Computed values

amorphous InGaZnO4 with a low mass density of 5.53 g cm⁻³, H atom (neighbours Ga at 1.58 Å (which has 3 O), In at 2.13 Å (4 O); nearest O at 2.59 and 2.79 Å) at an O vacancy holding one H (charge 0; as H on metal; the missing O was bonded to 1 In and 2 Ga; nearest metals Ga at 1.7 Å, In at 2.3 Å, Ga at 2.5 Å, Ga at 3.5 Å and Zn at 3.6 Å) | LAK on r2SCAN geometries (remark: not checked against measurements; a learned potential made the glass; it may ionize in a larger cell; this form is never the stable one in HSE06) | ¹H isotropic hyperfine parameter a: 53.9 MHz | smallest-magnitude eigenvalue of the ¹H hyperfine matrix: 50.5 MHz | ¹H HFCC (intermediate-magnitude principal component): 51.8 MHz | largest-magnitude principal value of the ¹H hyperfine tensor: 59.5 MHz